Calculated properties

A neutral manganese-site vacancy (site 2 of 5) in CoFeMn$_{14}$ (space group P4/mmm) (calculated in a cell of 32 atoms) was studied in DFT-r2SCAN (remark: doubtful: two programs disagree under PBEsol), where its density of states within about 0.4 eV of the Fermi energy equals 0.780 states/eV per atom, its spin polarization near the Fermi level equals -39.92 %, its total spin magnetic moment of the cell equals 107.7 μ_B and its maximum spin magnetic moment on a single atom equals 3.795 μ_B.
IrNiO$_4$ (space group I4$_1$md) was studied in vdW-DF-cx, where its density of states within about 0.4 eV of the Fermi energy equals 0.617 states/eV per atom, its spin polarization near the Fermi level equals 0.80 % and its maximum spin magnetic moment on a single atom equals 0.672 μ_B.
A neutral calcium-site vacancy in ordered Ba$_{0.5}$Ca$_{0.5}$TaO$_3$ (space group P4/mmm) (calculated in a cell of 40 atoms) was studied in GAM, where its density of states within about 0.4 eV of the Fermi energy equals 0.237 states/eV per atom.
A neutral hydrogen interstitial in Ag$_2$Ge$_2$LaSr (space group P-3m1) (calculated in a cell of 24 atoms) was studied in DFT-PBEsol, where its density of states within about 0.4 eV of the Fermi energy equals 0.518 states/eV per atom.
Within r2SCAN+rVV10, lithium substituting for palladium in CaGe$_2$Pd$_4$ (space group P4$_2$/mnm) (1 out of 16) is found to have a density of states within about 0.4 eV of the Fermi energy of 0.432 states/eV per atom.
Within HSE12, tungsten substituting for chromium in CrO$_4$Sc (space group I4$_1$/amd) (1 out of 6) is found to have a density of states within about 0.4 eV of the Fermi energy of 0.000 states/eV per atom, a total spin magnetic moment of the cell of 6 μ_B and a maximum spin magnetic moment on a single atom of 1.621 μ_B.
Within DFT-PBEsol, CoRhTi$_4$ (space group P4/mmm) is found to have a density of states within about 0.4 eV of the Fermi energy of 0.828 states/eV per atom and a spin polarization near the Fermi level of 0.08 %.
Within HISS, Al$_2$Ga$_6$N$_7$P (space group P3m1) is found to have a density of states within about 0.4 eV of the Fermi energy of 0.025 states/eV per atom.
Within TM, InNi$_5$Te (space group P4/mmm) is found to have a density of states within about 0.4 eV of the Fermi energy of 0.621 states/eV per atom.
A neutral hydrogen interstitial in N$_5$NbZr$_4$ (space group R-3m) (calculated in a cell of 30 atoms) was studied in WC, where its density of states within about 0.4 eV of the Fermi energy equals 0.322 states/eV per atom.
Cu4Al3 (space group R-3) was studied in WC, where its density of states within about 0.4 eV of the Fermi energy equals 0.199 states/eV per atom.
Within DFT-PBEsol, CHfSZr (space group R3m) is found to have a density of states within about 0.4 eV of the Fermi energy of 0.166 states/eV per atom.
Within DFT-r2SCAN, a neutral gold-site vacancy (site 3 of 5) in AgAu$_{12}$Zn$_3$ (space group P4/mmm) (calculated in a cell of 32 atoms) is found to have a density of states within about 0.4 eV of the Fermi energy of 0.278 states/eV per atom.
A neutral hafnium-site vacancy (15-fold site) in Hf$_2$RuSi$_2$ (space group C2/m) (calculated in a cell of 30 atoms) was studied in HSEsol, where its density of states within about 0.4 eV of the Fermi energy equals 0.354 states/eV per atom.
Within DFT-HSE06, Ni6Zn2C (space group P4/mmm) (remark: doubtful: the average over energy may be far from the value at the Fermi level itself, and can even change the other way) is found to have a density of states within about 0.4 eV of the Fermi energy of 0.257 states/eV per atom.
Within DFT-HSE06, a neutral copper-site vacancy (next to 5 Al, 6 Cu and 1 Ga) in Al$_4$Cu$_7$Ga (space group P-1) (calculated in a cell of 24 atoms) is found to have a density of states within about 0.4 eV of the Fermi energy of 0.191 states/eV per atom.
Within DFT-r2SCAN, Cd substituting for Au in Pt3Au (space group C2/m) (1 in 9) is found to have a density of states within about 0.4 eV of the Fermi energy of 1.078 states/eV per atom.
P substituting for S (site 6 of 6) in TaSn4S6Se4 (space group P3m1) (1 in 18) was studied in HSEsol, where its density of states within about 0.4 eV of the Fermi energy equals 0.250 states/eV per atom.
Phosphorus substituting for arsenic in As$_4$Pa$_3$ (space group I-43d) (1 out of 16) was studied in DFT-HSE06, where its density of states within about 0.4 eV of the Fermi energy equals 0.968 states/eV per atom.
Within DFT-HSE06, silver substituting for chromium in L12 CrPt$_3$ (space group Pm-3m) (1 out of 8) is found to have a density of states within about 0.4 eV of the Fermi energy of 0.769 states/eV per atom, a spin polarization near the Fermi level of 25.51 % and a maximum spin magnetic moment on a single atom of 3.434 μ_B.
Within DFT-PBEsol, antimony substituting for sulfur (5-fold site) in NpS$_2$ (space group P4/nmm) (with 6.25% antimony) is found to have a density of states within about 0.4 eV of the Fermi energy of 1.971 states/eV per atom, a spin polarization near the Fermi level of 82.15 %, a total spin magnetic moment of the cell of 26.99 μ_B and a maximum spin magnetic moment on a single atom of 3.245 μ_B.
Within DFT-HSE06, CrS$_2$Sn (space group P-1) is found to have a density of states within about 0.4 eV of the Fermi energy of 0.203 states/eV per atom and a maximum spin magnetic moment on a single atom of 2.777 μ_B.
Within DFT (LDA), Cu3Au-type Ir$_3$V is found to have a density of states within about 0.4 eV of the Fermi energy of 0.707 states/eV per atom.
Gold substituting for tantalum in C15 Cr$_2$Ta (1 out of 8) was studied in r2SCAN+rVV10, where its density of states within about 0.4 eV of the Fermi energy equals 0.831 states/eV per atom.